When Ca2I3Br (space group P-3m1, #164) is calculated with LDA, the volume is 32.1 Å³ per atom.

When SnPtO4 (space group Cmmm, #65) (+1.5% (100) biaxial strain) is calculated with SevenNet-l3i5 (machine-learned potential), the volume is 12.3 Å³ per atom.

When Ti6C3N2 (space group C2/m, #12) (-2% (010) biaxial strain) is calculated with PBEsol, the volume is 10.2 Å³ per atom.

When NbMo2PtTe8 (space group P2/m, #10) is calculated with r²SCAN+rVV10, the volume is 26.9 Å³ per atom.

We ran r2SCAN on PbGeSe2 (space group R-3m, #166) and found that its volume is 25.7 Å³ per atom.

When Mg2SiSe4 (space group Fd-3m, #227) is calculated with PET-OMat-S (machine-learned potential), the volume is 22.7 Å³ per atom.

When Hg2Zn4SeTe5 (space group P3m1, #156) is calculated with PET-OMAD-S+D3(BJ) (machine-learned potential), the volume is 28.0 Å³ per atom.

We ran MACE-MPA-0 (machine-learned potential) on LaIrCoO6 (space group P312, #149) (pressure: 2 GPa) and found that its volume is 12.9 Å³ per atom.

When Sc3CoIn (space group P63/mmc, #194) is calculated with MACE-MPA-0 (machine-learned potential), the volume is 20.9 Å³ per atom.

We ran r2SCAN on KNa3I4 (space group Cmmm) and found that its volume is 36.3 Å³ per atom.

We ran r2SCAN on Ti5Pt3Ni2Ge5 (space group C2, #5) (pressure: 10 GPa) and found that its volume is 15.6 Å³ per atom.

When MgSn3C4N8 (space group R-3m, #166) is calculated with BEEF-vdW, the volume is 15.4 Å³ per atom.